First-principles data

Task: estimate the r2SCAN-D4//ωB97X-D3(BJ) result for the gas-phase dissociation ZnEt(OtBu) → ZnEt + OtBu (remark: not checked against measurements).
Answer: bond dissociation energy D_0 3.62 eV

Q: What does optB88-vdW//r2SCAN+rVV10 give for an inhibitor layer of aniline (bound by aniline → C6H6N* + ½ H2) on Ru(0001) with a (2×2) overlayer of 0.25 ML O in hcp hollow sites (1.76 nm² cell) (remark: r2SCAN+rVV10 missed its lab check on layers' densities and losses)?
A: The coverage-dependent reaction energy per added molecule (3.4 to 4 molecules per nm²) is -1.05 eV and the coverage-dependent reaction energy per added molecule (4 to 4.5 molecules per nm²) is 1.20 eV.

Q: What does DFT-HSE06 give for the fluorine-fluorine pair (F_O–F_O) in baddeleyite-type HfO2 (charge -1, spin 1/2, on the O site with 3 Hf at a mean 2.08 Å and the O site with 3 Hf at a mean 2.08 Å, about C1 symmetry, nucleus: O with 4 Hf at 2.13 to 2.19 Å, 2.18 Å from the atom with the most spin)?
A: The isotropic part of the ¹⁷O hyperfine tensor is -6.11 MHz, the A_dip(¹⁷O) (A∥ = A_iso + 2A_dip) is -6.09 MHz, the net unpaired spin inside the atomic Voronoi polyhedron is 0.087 electrons, the s-orbital spin population in the atom's PAW sphere is 0.001 electrons and the integrated p spin density inside the atomic PAW sphere is 0.020 electrons.

Q: What does DFT-r2SCAN give for Ge dangling-bond defect of the Ge_2O≡Ge type near the interface of Al2O3 on Ge(001) (0.3 Å into the Ge from interface 2, the lower (001) face of Ge against Al2O3, total charge 0, reaction: Ge• + H2O → Ge-OH + H) (remark: one path at one site in one model; the bonds that change differ from those named; the released atom ends up bonded, not free; not checked against measurements)?
A: The FS energy referenced to the separated reactants, neutral dangling bond and gas-phase H2O is -0.10 eV.

Q: What does HSE06 on r2SCAN+rVV10 geometries give for bulk polar (Pca21) Hf0.5Zr0.5O2 (ordered alloy, at +2% biaxial strain in its (111) plane) (remark: not checked against measurements)?
A: The computed VBM–CBM gap is 5.70 eV.

Task: estimate the PBE0-D3(BJ)//ωB97X-D3(BJ) result for the gas-phase dissociative electron attachment e⁻ + WOCl4(NCMe) → WOCl3(NCMe) + Cl⁻ (NCMe: acetonitrile) (remark: not checked against measurements).
Answer: 0 K thermochemical limit for the reaction -1.00 eV

Task: estimate the rev-vdW-DF2 result for Al(CH3)F adsorbed on the (100) facet of RuAl with Al as the terminating layer (remark: this method missed its lab check).
Answer: E_form using solid Al and CH4, HF and H2 gases as references -1.61 eV

Task: estimate the r2SCAN + transition-state theory with a kT/h prefactor result for three-coordinated Si defect (2 × N, 1 × O neighbors) near the interface of Si(001) with Si2N2O (3.4 Å into the amorphous Si2N2O from interface 2, total charge 0, reaction: Si-H + H′2 → Si-H′ + HH′) (remark: one path at one site in one model; not checked against measurements).
Answer: log10 of the ZPE-corrected forward rate constant in s⁻¹ at 125 °C -17.1, log10 of the ZPE-corrected forward rate constant in s⁻¹ at 400 °C -4.6, log10 of the reverse-reaction rate per second with zero-point vibrational energy correction, 125 °C -17.1 and log10 of the reverse-reaction rate per second with zero-point vibrational energy correction, 400 °C -4.6

Q: What does DFT-r2SCAN give for the hydrogen-platinum pair (H_i–Pt_Si) in diamond cubic Si (space group Fd-3m) (charge -1, C1 but nearly Cs symmetry, atom: the defect's H, with 1 Pt as neighbours) (remark: the ground state's spin is unsure)?
A: The largest eigenvalue of the on-site force-constant matrix (all other atoms held fixed) is 14.9 eV/Å², the intermediate principal value of the onsite force-constant tensor Φ_ii (all other atoms clamped) is 1.38 eV/Å², the on-site force constant along the softest direction (all other atoms fixed) is 1.14 eV/Å² and the H − D isotopic difference in harmonic zero-point vibrational energy (ZPVE) is 57 meV.

Q: What does DFT-PBEsol give for Sc/Nb co-substituted Pca2₁ HfO2 (Sc on 3.12% of cation sites, Nb on 3.12% of cation sites) (stress-free, one quasi-random Hf30ScNbO64 cell, lowest unconstrained path found for polarization reversal in 32 formula units) (remark: not checked against measurements)?
A: The ferroelectric switching barrier is 56.6 meV per formula unit.

Task: estimate the rev-vdW-DF2 result for an ordered monolayer of the carboxylic acid C12H24O2 (R-COOH → RCOO* + H*, R = undecyl, H* on a surface anion) on clean α-Al2O3(0001) surface (3.41 molecules per nm², 2 per cell).
Answer: number of tail bonds in the gauche conformation 0 per cell, mean number of adsorbate–substrate bonds 1.5 per molecule and mean molecule–substrate oxygen–aluminum bond distance 1.84 Å

Task: estimate the r2SCAN with semicore states result for a Zn atom (bonded to 4 O at 1.93 to 2.03 Å) in amorphous indium-zinc oxide (1:3 In:Zn) (defect-free, quenched sample 3) (remark: such values missed their lab check; a learned potential made the glass).
Answer: ⁶⁷Zn NQCC (C_Q) 17.3 MHz

Task: estimate the ωB97X-D3(BJ) result for gaseous BH2(NMe2)⁺ (doublet, cation of: (dimethylamino)borane).
Answer: B(center)–H(ligand) distance 1.188 Å, d(B–N) 1.484 Å, H–B–H angle 127 deg and ∠H–B–N 117 deg

Task: estimate the DD-r2SCAN result for iridium replacing silicon (Ir_Si) in 4H-SiC (space group P63mc) (on the hexagonal site of Si, net spin 0 μB at charge +1 and 1 μB at charge 0) (remark: such values missed their lab check).
Answer: reorganization energy in charge state +1, from the optimized geometry of charge state 0 0.31 eV, S (q = +1, from the q = 0 geometry) 3.9, effective harmonic phonon energy of the q = +1 potential energy curve in the +1/0 configuration coordinate diagram 70 meV, reorganization energy in charge state 0, from the optimized geometry of charge state +1 0.31 eV, S (q = 0, from the q = +1 geometry) 3.9 and effective harmonic phonon energy of the q = 0 potential energy curve in the +1/0 configuration coordinate diagram 71 meV

Q: What does RPBE ΔSCF on r2SCAN+rVV10 geometries give for a C atom (bonded to 2 H, O and C) of intact adsorbed EtOH on half-monolayer (2×1) phase of O in triply coordinated sites on Mo(110) (coverage 0.89 per nm²)?
A: The Fermi-referenced C 1s XPS binding energy calibrated to a single measured peak is 286.77 eV.

Q: What does DFT-r2SCAN give for an O atom (bonded to 2 In and 1 Ga; 2.33 Å from the defect) at an O vacancy (charge +2; the missing O was bonded to 2 In and 2 Zn; nearest metals In at 2.4 Å, Zn at 2.4 Å, Zn at 2.5 Å, In at 2.7 Å and Ga at 3.4 Å) in InGaZnO4 in a low-density amorphous state at 5.24 g/cm³ (remark: not checked against measurements; a learned potential made the glass; without the cell's charged background, about 0.2 eV higher per unit of positive charge; with the core hole its sign may differ)?
A: The initial-state O 1s core-level binding energy shift relative to the O average in the defect-free film is 0.50 eV and the ΔE_B(O 1s, initial state) with respect to the same site in the defect-free cell is 0.42 eV.

Task: estimate the detailed balance with unit sticking on rev-vdW-DF2 result for C2H2 on Ni(111) (remark: this method missed its lab check on binding energies).
Answer: log10 of the thermal desorption rate constant k_des in s⁻¹ at 200 °C -12.8, log10 of the thermal desorption rate constant k_des in s⁻¹ at 300 °C -7.6 and log10 of the thermal desorption rate constant k_des in s⁻¹ at 400 °C -4.0

Task: estimate the HSE06-D3(BJ)//r2SCAN+rVV10 result for MoCl5 adsorbed on a full inhibitor layer of pivalic acid (bound by tBuCOOH + NH2* → C5H9O2* + NH3; 3.4 per nm²) on amorphous Si3N4 film surface with NH2 and NH site densities of 4.3 and 4.3 nm⁻², respectively (1.16 nm² cell) (remark: not checked against measurements; its electronic state is in doubt; one patch of a glass that a learned potential made; the slab has a lower form).
Answer: energy change on adsorption of the intact molecule (negative if bound) -0.47 eV

Task: estimate the transition-state theory on HSE06-D3(BJ)//r2SCAN+rVV10 result for bis(ethylcyclopentadienyl)ruthenium adsorbed on a full inhibitor layer of aniline (bound by aniline + OH* → C6H6N* + H2O; 4.2 per nm²) on Cu2O(100) with 5.6 bridging OH per nm² (a model of copper's native oxide) (1.43 nm² cell, gas at 10 Pa) (remark: not checked against measurements; with estimated vibrations).
Answer: lg θ_eq for molecular adsorption at 250 °C, with no reactions considered -8.1

Task: estimate the scalar-relativistic MP2 result for a pair of neutral F and Cs atoms in vacuum (lowest electronic state found, head-on collision, by centre-of-mass energy) (remark: not checked against measurements).
Answer: minimum interatomic separation R_min in a collision at 1 eV 1.588 Å, minimum interatomic separation R_min in a collision at 3 eV 1.523 Å, minimum interatomic separation R_min in a collision at 10 eV 1.375 Å, minimum interatomic separation R_min in a collision at 30 eV 1.181 Å, minimum interatomic separation R_min in a collision at 100 eV 0.951 Å and minimum interatomic separation R_min in a collision at 300 eV 0.728 Å

Task: estimate the HISS result for a substitutional nitrogen impurity (N_O) in amorphous In-Ga-Zn-O of composition In:Ga:Zn = 1:1:2 (remark: a learned potential made the glass; not checked against measurements, and a related check on crystals missed; a single hole may be bound too weakly).
Answer: standard deviation over sites of the effective correlation energy U 0.51 eV

Q: What does rev-vdW-DF2 give for interstitial oxygen just below the silicon-terminated (112) surface of tetragonal MoSi2 (the most weakly bound atom of an adsorbed layer of 4.8 O atoms/nm² (4 per cell), with the others left on the surface, most stable site up to 2.15 Å deep) (remark: this method missed its lab check on pure metals)?
A: The energy with respect to surface-adsorbed O is 2.18 eV.

Q: What does DFT-HSE06 give for copper replacing zirconium (Cu_Zr) in monoclinic ZrO2 (charge 0, spin 1/2, about C1 symmetry, nucleus: O with 3 Zr at 2.08 to 2.18 Å and 1 O at 2.38 Å, 2.38 Å from the atom with the most spin)?
A: The ¹⁷O principal hyperfine coupling constant (smallest in magnitude) is -4.94 MHz, the ¹⁷O HFC principal value A_ii (second largest in magnitude) is -5.64 MHz, the ¹⁷O HFC principal value A_ii (greatest in magnitude) is -90.6 MHz and the core spin-polarisation contribution to A_iso(¹⁷O) is 24.2 MHz.

Q: What does rev-vdW-DF2 give for bond scission in SiBrCl* yielding SiBr* + Cl* on Si-terminated HfSi(210) (axes chosen so that b < c < a) (remark: this method missed its lab check)?
A: The intrinsic activation energy of the surface step, from the adsorbed reactant is 0.11 eV.